Calculated properties

When Hf0.5Zr0.5O2, tetragonal, S.G. P42/nmc, 12.5% of cation sites occupied by Ti (clamped to the polar phase's (111) plane at +2% biaxial strain, in its own lowest orientation, one quasi-random Hf14Zr14Ti4O64 cell) is calculated with r2SCAN+rVV10 (remark: the tetragonal cell is distorted, and is tetragonal only on average), the ECN(Ti) is 5.0, the d_mean(Ti), bond length is 1.927 Å, the ECN(Hf) is 6.1, the d_mean(Hf), bond length is 2.108 Å, the ECN(Zr) is 6.4 and the d_mean(Zr), bond length is 2.137 Å. When C on Si's site next to a vacancy of Si in 3C-SiC (space group F-43m) (3C polytype, charge -1, spin 3/2, about Cs symmetry, nucleus: C with 3 Si at 1.83 Å, 3.62 Å from the atom with the most spin) is calculated with HSE06, the principal ¹³C hyperfine coupling constant of smallest magnitude is 30.9 MHz, the A(¹³C) principal value (second largest in magnitude) is 31.1 MHz, the largest-magnitude principal component of the carbon-13 HFC tensor is 79.7 MHz and the core contribution to A_iso(¹³C) is -18.5 MHz. When the ligand transfer F* + Sn(acac)2 → acac* + SnF(acac), which hands acac to a top Al atom (originally bonded to 2 O and 2 F) on amorphous Al2O3 with 7.2 F per nm² (1.11 nm² cell) is calculated with rev-vdW-DF2//r2SCAN+rVV10 (remark: r2SCAN+rVV10 missed its lab check on barriers; a higher saddle may lie on the way; one patch of a glass that a learned potential made; the surface is metastable, as it has a lower form), the backward barrier from an intermediate is 0.75 eV. We ran r2SCAN with HSE06 band edges on a B interstitial in ordered AlSb0.125As0.875 (space group F-43m, No. 216) (an ordered alloy, with the pure elements as reservoirs) (remark: a lower state may be missing; not checked against measurements) and found that its formation energy ΔEf with the Fermi level at the center of the bandgap is 3.80 eV and its thermodynamically stable charge state at EF = E_VBM + Eg/2 is 1 e. We ran HSE06 on r2SCAN geometries on the metal atom (of those within 4 Å) whose 1s level changes most at interstitial H (charge +1) in amorphous Ga2O3 (a-Ga2O3) (remark: such values missed their lab check; a learned potential made the glass; some sites include a lasting rearrangement of the glass) and found that its mean ⁷¹Ga NQCC magnitude C_Q, averaged over the 3 sites bonded to 6 O is 10.9 MHz. When a C atom (bonded to 3 H and C; one of 2 alike) of intact adsorbed AlMe2(OiPr) on bare GaAs(110) surface (coverage 0.74 per nm²) is calculated with r2SCAN ΔSCF on r2SCAN+rVV10 geometries (remark: its lab check passed, but had no case like this), the BE(C 1s) relative to E_vac of the surface prior to adsorption (single-line experimental calibration) is 289.59 eV. When a regular Si-N bond near the interface of Si3N4 on the polar faces of Al0.25Ga0.75N (1.1 Å into the amorphous Si3N4 from interface 2, the N face, (000-1), of Al0.25Ga0.75N against Si3N4, total charge 0, reaction: Si-N + HF → Si-F + H-N) is calculated with HISS (remark: one path at one site in one model; the bonds that change differ from those named; may include a change elsewhere in the stack; not checked against measurements), the energy barrier from the initial state to the transition state is 3.08 eV, the reverse reaction barrier is 3.86 eV and the reaction energy ΔEr (EFS − EIS) is -0.78 eV. When Rh substituting for one Ti atom 0.6 Å beneath the Si/Ti-terminated (131) surface of C54 TiSi2 (axes a < b < c) is calculated with BEEF-vdW on rescaled rev-vdW-DF2 geometries (remark: the same calculation in rev-vdW-DF2 missed its lab check on pure metals), the ΔE_sub (Rh from Rh(s), Ti to Ti(s)) is -0.36 eV and the impurity segregation energy, E(this site) − E(same site type 4.6 Å deep) is -0.69 eV. We ran LAK on r2SCAN geometries on an H that isn't a hydroxyl's at an O vacancy holding one H (charge 0; with one electron trapped on metals) in In-Ga-Zn oxide (amorphous, 2:1:1 metal atomic ratio) (remark: not checked against measurements; a learned potential made the glass; such forms are almost never the stable ones; some sites may ionize in a larger cell; some sites ionize in HSE06; some sites have a separate and much higher structure than the next lower charge's) and found that its mean value of the isotropic ¹H hyperfine parameter over 12 sites is 83 MHz, its min a_iso(¹H) over 12 sites is 5.0 MHz, its ¹H Fermi contact hyperfine coupling (highest of 12 sites) is 220 MHz and its SD (1σ) of ¹H a_iso over 12 sites is 74 MHz. We ran HSE06//r2SCAN+rVV10 on the reaction OH(surface) + 1/2 Br2(g) → Br(surface) + 1/2 O2(g) + 1/2 H2(g) on β-Si3N4(0001) with 6.0 OH and 6.0 NH per nm², after replacing 6.0 OH per nm² by Br (1.50 nm² cell) (remark: not checked against measurements; the starting surface has a lower form) and found that its ΔEr averaged over coverage from 0 to this value is 2.44 eV. When substitutional Li on the Ga site complexed with substitutional B on the Ga site in gallium mononitride (GaN) (net spin 0 μB at charge 0 and 1 μB at charge -1) is calculated with HISS (remark: the same atoms are lower as another defect; a lower electronic state was found; from an extrapolated curve; such values missed their lab check), the E(q = -1, Req of q = 0) − E(q = -1, Req of q = -1) is 4.06 eV. When W on In's site next to interstitial O in InGaZnO4 (space group P2/m) (with its cations ordered, on the In site with 6 O neighbours at a mean 2.19 Å, net spin 0 μB at charge +1 and 1 μB at charge 0, in a metastable form at charge +1) is calculated with DD-r2SCAN (remark: such barriers missed their lab check, and real ones can be far lower), the Eb,n (classical, CC diagram, q = +1 before capture) is 0.01 eV, the electron capture barrier from Marcus theory (initial charge state +1) is 0.01 eV, the height of the crossing point above the initial-state minimum in the configuration coordinate diagram, hole capture at q = 0 is 1.31 eV and the Marcus barrier height for hole trapping at the defect with charge 0 is 1.05 eV. When the band of the Mo-Cl stretch of Cl bonded to Mo (one mode per cell) at the reacting site after the step MoO2Cl2 → MoOCl2* + O* on clean Al(111) (1.1 nm² cell) is calculated with rev-vdW-DF2 (remark: the product may have lower forms), the avg. bond length (stretching bonds) is 2.390 Å. We ran rev-vdW-DF2 on CH3OH* → CH2OH* + H* on Ru(0001) precovered with 5.9 O/nm² (1.02 nm² cell) (remark: the barrier may be too high, as the path starts above the reactants' lowest state) and found that its dTS(C-H), breaking bond is 1.52 Å, its magnitude of the imaginary frequency at the transition state in the rigid-slab approximation is 936 1/cm, its net adsorbate charge at the transition state from Bader analysis is -0.06 e and its ΔE_ZPE‡ for the forward reaction is -0.17 eV. When substitutional Ge on the La site complexed with substitutional Al on the La site in hexagonal lanthanum(III) oxide (charge 0, spin 1/2, about C1 symmetry, nucleus: O with 5 La at 2.43 to 2.80 Å, 3.11 Å from the atom with the most spin, mean of 2 alike) is calculated with HSE06 (remark: this charge is never the stable one), the ¹⁷O principal hyperfine coupling constant (smallest in magnitude) is -7.39 MHz, the principal component of A(¹⁷O) with the second-largest magnitude is -7.43 MHz, the ¹⁷O principal hyperfine coupling constant (largest in magnitude) is -21.8 MHz and the core spin-polarisation contribution to A_iso(¹⁷O) is 3.97 MHz. When InAs (F-43m) with Sn on 3.12% of the As sites (5.6×10²⁰ cm⁻³) (periodic array of neutral dopants, at the undoped r2SCAN+rVV10 lattice, no spin-orbit coupling) is calculated with r2SCAN (remark: the same calculation in HSE06 missed its lab check), the calculated dopant-induced band-gap change ΔEg between host-derived band edges is -0.095 eV.